{"formula": "cubic RuAl(100) deposited on hexagonal AlN(10-10)", "xc": "r²SCAN+rVV10 with HSE06 band edges", "remark": "this method failed a lab check: a barrier's change between two metals on one substrate", "n-type SBH [eV]": 2.52, "p-type SBH [eV]": 3.13}
{"formula": "Fm-3m Co2FeAl(110) on Fd-3m ZnAl2O4(110)", "xc": "r²SCAN+rVV10 with HSE06 band edges", "remark": "this method failed a lab check: a barrier's change between two metals on one substrate", "n-type SBH [eV]": 2.50, "p-type SBH [eV]": 3.54}
{"formula": "Fe(110)/bixbyite-type In2O3(110) interface", "xc": "r²SCAN+rVV10 with HSE06 band edges", "n-type SBH [eV]": -0.425}
{"formula": "cubic Mo3Si(100) deposited on cubic SrS(100)", "xc": "r²SCAN+rVV10 with HSE06 band edges", "remark": "this method failed a lab check: a barrier's change between two metals on one substrate", "n-type SBH [eV]": 0.553, "p-type SBH [eV]": 2.86}
{"formula": "W(110)/baddeleyite-type HfO2(−111) interface", "xc": "r²SCAN+rVV10 with HSE06 band edges", "n-type SBH [eV]": 1.85}
{"formula": "monoclinic MoO2(10-1) deposited on zinc-blende BeTe(110)", "xc": "r²SCAN+rVV10 with HSE06 band edges", "remark": "this method failed a lab check: a barrier's change between two metals on one substrate", "n-type SBH [eV]": 2.11, "p-type SBH [eV]": 0.276}
{"formula": "orthorhombic BiTi8O7(010) deposited on orthorhombic PbBr2(001)", "xc": "r²SCAN+rVV10 with HSE06 band edges", "remark": "this method failed a lab check: a barrier's change between two metals on one substrate", "n-type SBH [eV]": 0.0901, "p-type SBH [eV]": 3.42}
{"formula": "Pt(001) on K-ended KMgF3(001) (cubic perovskite structure)", "xc": "r²SCAN+rVV10 with HSE06 band edges", "n-type SBH [eV]": 6.14}